## Y5AgSe3S in Cm
DFT (PBEsol) results
heat of formation: -1.6 eV per atom

## BaFeCoP2 in I-4m2, neutral antisite iron on the cobalt sublattice (Fe(Co)), 25-atom supercell, referenced to the pure elements
HSE06 hybrid DFT results
remark: doubtful: it includes the strain energy of another functional's geometry
formation energy E_f: 0.8 eV

## GeSi5 in P2_1/m, (010) surface, H-terminated 5.8 Å slab
r2SCAN meta-GGA results
electron affinity: 3.2 eV

## CaAuIn2 in Cmcm, (110) surface, 8.4 Å film
HISS+SOC results
DOS within ~0.2 eV of EF: 0.338 states/eV per atom

## SrPd4Si4 in I4/m
mBEEF results
remark: doubtful: it includes the strain energy of another functional's geometry
heat of formation: -0.7 eV per atom

## Y2Ni4AlSi3 in P-4m2, neutral antisite aluminum on the yttrium sublattice (Al(Y)), 30-atom supercell, referenced to the pure elements
r2SCAN+SOC results
remark: doubtful: it includes the strain energy of another functional's geometry
formation energy E_f: 3.4 eV

## Np2Pt2In in P4/mbm, (100) surface, 7.6 Å film
r2SCAN meta-GGA results
net magnetization: 1.7 μB/atom

## CoCu3Ni in Cm
DFT (PBEsol) results
cell volume per atom: 11 A^3/atom

## Li5CaZn5Sn in Cm
AM05 results
DOS within ~0.4 eV of EF: 0.351 states/eV per atom

## PdPt2Si2 in P4/mbm
mBEEF results
heat of formation: -0.6 eV per atom

## SiN2 in Pa-3, (110) surface, 9.4 Å thick
HSE06 hybrid DFT results
theoretical electronic band gap: 1.9 eV

## Pd5Se2 in P-1, phosphorus replacing selenium (P(Se)), 1/8 substitution
r2SCAN meta-GGA results
DOS within ~0.4 eV of EF: 0.552 states/eV per atom

## Ta3Nb4Rh in P4/mmm
DFT (PBEsol) results
incompressibility: 206 GPa

## KIrS2, thin (11-20)-oriented layer, film thickness ~11 Å, plane indexed on the ordered lattice, Ag replacing the outermost K atoms
r2SCAN meta-GGA results
IP: 5.2 eV

## Pb2SnSeTe2 in P3m1, (11-20) surface, 6.7 Å thick
HISS+SOC results
theoretical direct band gap: 1.055 eV

## YRuIn3 in Pm-3m
HSE06 hybrid DFT results
DOS within ~0.4 eV of EF: 0.336 states/eV per atom

## MoAl4 in Cm, germanium replacing aluminum (Ge(Al)) (site 1 of 7), 1/24 substitution
r2SCAN meta-GGA results
substitutional energy: 0.4 eV

## Cu6InSn in P-6m2, (11-20) surface, 13.6 Å thick
BEEF-vdW results
remark: doubtful: it includes the strain energy of another functional's geometry
surface energy: 1.0 J m⁻²

## Hf5C4N in C2/m, neutral oxygen in an interstitial position (O(i)), 30-atom supercell
r2SCAN meta-GGA results
greatest distance moved by any host atom: 0.208 Å

## YAgAl in P-62m, (10-10) surface, 18.6 Å film
vdW-DF3-opt2 results
vacuum work function: 3.5 eV

## Ta3WS7Se in Cm, chlorine replacing sulfur (Cl(S)) (site 2 of 7), 1/21 substitution
HSE06+D3(BJ) results
DOS within ~0.4 eV of EF: 0.390 states/eV per atom

## Zn4SSe2Te in R3m
HSE06 hybrid DFT results
heat of formation: -0.8 eV per atom

## BaCuCrTe3 in P2_1/m, (010) surface, 4.2 Å thick
MACE-MPA-0 (machine-learned potential) results
surface energy: 0.2 J m⁻²

## TaNb3O10 in P1, neutral niobium vacancy defect (Vac(Nb)) (site 2 of 3), 28-atom supercell, referenced to the pure elements
r2SCAN meta-GGA results
formation energy E_f: 13.6 eV